Computed values

At the rev-vdW-DF2 level, SiCl2I2 adsorbed on Si-terminated MnP-type RhSi(011) (axes b < a < c) shows a zero-point energy change on adsorption of 0 eV, a net Bader charge on the adsorbate of -0.02 e, a work function change on adsorption (one adsorbate per 1.58 nm²) of -0.23 eV and a highest harmonic wavenumber of the adsorbate of 541 cm-1.
At the CCSD(T)//ωB97X-D3(BJ) level, the electron-induced heterolytic cleavage BClI2 → BClI⁺ + I⁻ in the gas phase (remark: not checked against measurements) shows a thermochemical threshold energy at 0 K of 7.38 eV.
At the B3LYP-D4/C-PCM with no outer waters level, [Ru(NH3)3(OH)(H2O)2]+ in aqueous media (octahedral, singlet) shows a shortest bond length from Ru to ammonia of 2.109 Å, a longest bond length from Ru to ammonia of 2.146 Å, a bond length from Ru to hydroxide of 2.095 Å, a shortest bond length from Ru to water of 2.221 Å and a longest bond length from Ru to water of 2.228 Å.
According to r2SCAN-D4/SMD//B3LYP-D4 with 12 explicit outer waters, the loss of H⁺ and H2O from [CuO(H2O)4]⁺ to give [Cu(OH)3(H2O)] in water (remark: the same calculation in ωB97M-V/SMD missed its lab check; the method's mean absolute error on like measurements is 2.6 log units) has a pKa at 25 °C of -6.8.
According to CCSD(T)//ωB97X-D3(BJ), the gas-phase dissociation SiF2BrI → SiF2I + Br (remark: not checked against measurements) has a bond dissociation energy at 0 K of 4.01 eV.
At the PBEsol ΔSCF on r2SCAN+rVV10 geometries level, an O atom (bonded to C and Si; one of 2 alike) of intact adsorbed Si(OEt)4 on Ru(0001)-p(2×2)-O (θ = 1/4, hcp sites) (coverage 0.99 per nm²) (remark: not checked against measurements; the hole is probably overscreened in this small cell) shows a core-level O 1s binding-energy shift (relative to O bonded to C and Si in gaseous Si(OEt)4, after adding the adsorbate-free surface's work function) of 0.23 eV.
According to a collision-limit estimate on PBE0-D3(BJ) with Lindemann falloff, the gas-phase reaction CH2CHCHO → CH2CH + HCO (remark: not checked against measurements) has a log10 of an upper bound on the rate constant in s⁻¹ (300 °C, in 100 Pa of N2) of -18.2.
At the ωB97M-V/C-PCM//B3LYP-D4 level, the aqueous cleavage of the In-N bond of In(OH)2(H2O)-NH2 (a cluster model of InN) by water (3 further explicit waters, in pure water, hydrolysis) (remark: this method missed its lab check; the metal has fewer neighbors than in many solids, so may react far more easily than its film; the metal may hold too few waters; ωB97M-V's barriers on metals are below measured ones) shows a Gibbs energy barrier at 25 °C (largest rise from the reactants or any minimum reached first) of 43.2 kJ/mol and a log10 of the Eyring rate per bond in s⁻¹ (25 °C, in pure water) of 5.2.
At the r2SCAN+rVV10 level, the reaction O-H* + MoCl5 → O-MoCl4* + HCl at a full inhibitor layer of butylphosphonic acid (bound by BuPO3H2 + OH* → PC4H10O3* + H2O; 5.6 per nm²), less one molecule per cell, on Cu2O(100) with 5.6 bridging OH/nm² (model of native copper oxide) (1.43 nm² cell) (remark: not checked against measurements; a higher saddle may lie on the way; a surface atom is drawn up, over an unknown barrier; an unconfirmed saddle; the reference layer relaxed to a lower form) shows a transition-state energy (relative to the separated reactants) of -0.06 eV and a shift of the transition-state energy by the inhibitor (inhibited less uninhibited surface, each at its best site) of 2.18 eV.
At the HSE06 (partly with r2SCAN force constants) + T-matrix and Boltzmann transport level, a Mg(B) center in zinc-blende boron monophosphide (charge -1, no free-carrier scattering, 1e20 defects/cm³) (remark: the same calculation in r2SCAN missed its lab check on dopants that give free carriers) shows a mean phonon-defect scattering rate from the mass change alone (1.5 THz) of 0.0065 ns⁻¹, a mean phonon-defect scattering rate from the mass change alone (2 THz) of 0.021 ns⁻¹, a mean phonon-defect scattering rate from the mass change alone (3 THz) of 0.12 ns⁻¹, a mean phonon-defect scattering rate from the mass change alone (4 THz) of 0.44 ns⁻¹, a mean phonon-defect scattering rate from the mass change alone (6 THz) of 4.4 ns⁻¹ and a mean phonon-defect scattering rate from the mass change alone (8 THz) of 16 ns⁻¹.
According to optB88-vdW//rev-vdW-DF2, the elementary step CHNH* + * → HCN* + H* on Ir(111) (remark: not checked against measurements) has a reaction energy (each species adsorbed separately) of 0.53 eV.
At the r2SCAN-D4//ωB97X-D3(BJ) level, the intermediate complex on the reactant side of the transition state for the gas-phase insertion SiH4 + GeH2 → GeH3SiH3 (singlet) (remark: not checked against measurements) shows an enthalpy at 298 K relative to the separated reactants of -49.7 kJ/mol.
According to r2SCAN on r2SCAN+rVV10 geometries, the adsorbed product of the step Si-H* + GaMe3 → Si-GaMe2* + CH4 on silicon (100) surface in the 2×1 reconstruction with one hydrogen atom bonded to each dimer atom (coverage 0.85 per nm²) (remark: the product may have lower forms) has a shift of the vacuum level by the adsorbate (relative to the adsorbate-free surface) of -0.25 eV.
According to RPBE, fluorite-type CoSi2 (Fm-3m) (remark: not checked against measurements) has a product ρλ of resistivity and mean free path (constant mean free path) of 9.48 ×10⁻¹⁶ Ω m².
According to HISS, O vacancy close to the GaN(0001)/Al2O3 interface (1.1 Å into the amorphous Al2O3 from interface 1, the Ga face, (0001), of GaN against Al2O3, total charge 0, reaction: the O vacancy + H2 → 2 H on its cations) (remark: one path at one site in one model; not checked against measurements) has an energy of the initial state relative to the neutral site alone and H2 in the gas of 0.79 eV, an energy of the transition state relative to the neutral site alone and H2 in the gas of 1.22 eV and an energy of the final state relative to the neutral site alone and H2 in the gas of -0.99 eV.
According to r2SCAN+rVV10, La in place of Al at the 180° domain wall on (11-20) in wurtzite AlN (the armchair inversion boundary, charge 0, one defect per 107 Å² of wall) (remark: not checked against measurements; a deeper place may be missing) has a binding energy to the wall (positive if they attract) of 0.052 eV.